r²SCAN predicts that the recoil ejection of HfF5 from the surface of reconstructed clean monoclinic HfO2(001) after O → 2 F replacement at a density of 8.5 per nm² (HfF5 (bridging ligands included) kicked normal to and out of the surface, 1 Hf-O, 1 Hf-F and 5 F-Hf bonds to the surface, Hf lying 1.57 Å below the top atom, 1.06 nm² lateral cell, 0 K) has a r(Hf–O) of the bond to the substrate prior to the kick of 2.23 Å, a r(Hf–F) of the bond to the substrate prior to the kick of 2.08 Å, a ⟨d(F-Hf)⟩ to the surface before the kick of 2.17 Å, a mean Hf-F bond length within the group before the kick of 2.07 Å, a total Bader charge of the group before recoil of -0.79 e and a Bader charge on the kicked Hf atom before the kick of 2.79 e. PBEsol gives the band of the rock of CH3 bonded to N (the highest in wavenumber of 3 such; one mode per cell) at the reacting site after the step SiMe3(NMe2) → SiMe3* + NMe2* on O/W(110) (2×1), 0.5 ML in threefold hollow sites (1.1 nm² per periodic cell) (remark: such values missed their lab check in r2SCAN+rVV10; the product may have lower forms) a harmonic vibrational frequency of 1159 cm⁻¹. r2SCAN+rVV10 predicts that the reaction I* + H* → HI(g) (recombinative desorption) at neighbouring atoms of two dimers in one row (Si-I and Ge-H) on otherwise adsorbate-free Si(001)-(2×1) (A_cell = 2.36 nm²) (remark: a state with two lone dangling bonds may have a lower, spin-polarized form; its k-points omit Γ, so the gap may be too wide) has a calculated thin-slab band gap including surface states after the reaction and removal of any gaseous product of 0.59 eV. r²SCAN predicts that Al on Si's site next to Si on C's site in 4H-SiC (P63mc) (in its lowest form at each charge) (remark: not checked against measurements) has a lowest principal value of the elastic dipole tensor for q = +1, EF = E_VBM (positive = expansive) of 0.3 eV, an intermediate principal double-force moment of the defect (elastic dipole, positive = expansive), charge +1, Fermi level at the top of the valence band of 32.7 eV and a largest principal value of the elastic dipole tensor in charge state +1 with the Fermi level at the VBM (positive for lattice expansion) of 32.7 eV. rev-vdW-DF2 gives an ordered monolayer of the amine C18H39N (R-NH2 → RNH2*, R = octadecyl) on bare GaN(10-10) (remark: not checked against measurements; a small difference, which magnifies errors; at one density or more, protons moved, so the layer isn't quite the equation's product) a reaction energy ΔEr per molecule inserted into the monolayer (from 2.43 to 3.04 molecules/nm², negative if downhill) of -3.7 eV and a reaction energy ΔEr per molecule inserted into the monolayer (from 3.04 to 4.06 molecules/nm², negative if downhill) of -2.9 eV. PBEsol with a finer k-mesh on r2SCAN+rVV10 geometries gives a ferroelectric o-phase (Pca21) Hf0.5Zr0.5O2 (001) layer between two grounded O-terminated IrO2 (100) contacts (8 cation planes thick, ordered alloy, rutile IrO2 strained to fit the film, abrupt single-domain model, polarization counted from cubic fluorite, with 1 O added for each outermost cation at its top interface) (remark: not checked against measurements) an energy asymmetry between the polar states, E(Pup) − E(P_down) of -1.06 J m-2. r2SCAN+rVV10 gives the band of the bend of OH bonded to Si (one mode per cell) at the reacting site before the step O-H* + SiMe3(NMe2) → O-SiMe3* + HNMe2 on dried amorphous SiO2 with strained, exposed Si sites and 1.4 free OH/nm² (1.5 nm² per periodic cell) (remark: not checked against measurements; one small patch, and a learned potential made the glass) a surface-normal component of the infrared intensity per cell of 54 km/mol. r2SCAN+rVV10 gives the reaction Al-O + H2 → Al-H + H-O of one molecule with one Al-O bond in Al3O3N (amorphous) (reacting Al–O bond of 1.9 Å, one selected for a low-lying TS, attacked Al 5-fold coordinated by O, leaving O with 3 Al neighbours at 122° and 145° to the bond, molecule not yet present) (remark: a learned potential made the glass) a net charge on the attacked Al by Bader partitioning of 2.51 e and a Bader charge on the leaving O atom of -1.67 e. DD-PBE0 on HSE06 geometries gives Hf_Zr–F_O in monoclinic ZrO2 (charge 0, spin 1/2, on the O site with 3 Zr at a mean 2.09 Å, about C1 symmetry, nucleus: Zr with 6 O at 2.12 to 2.26 Å and 1 F at 2.23 Å, with the most spin) a Voronoi spin population of the atom of 0.386 electrons. HSE06 on r2SCAN geometries gives a Zn atom (bonded to 4 O; 2.04 Å from the defect) at an O vacancy (charge 0; the missing O was bonded to 2 In and 2 Zn; nearest metals In at 1.8 Å, In at 1.9 Å, Zn at 2.0 Å, Zn at 2.6 Å and Ga at 3.7 Å) in amorphous oxide with a metal composition of In:Ga:Zn = 5:1:6 (remark: such values missed their lab check; a learned potential made the glass) a zinc-67 quadrupolar coupling C_Q of -24.4 MHz. r2SCAN on HSE06 geometries gives Hf_Al–B_Al in wurtzite AlN (charge 0, spin 1/2, about C1 symmetry, nucleus: Al with 4 N at 1.88 to 1.95 Å, 2.87 Å from the atom with the most spin) a Voronoi spin population of the atom of 0.097 electrons. DD-RSH-CAM gives Cr on In's site in zinc-blende InP (F-43m) (remark: may be too deep; unreliable, as a larger cell changes the relaxation energy greatly; this method missed its lab check on levels) a lattice reorganization energy λ (e⁻ capture, initial q = 0) of 0.26 eV.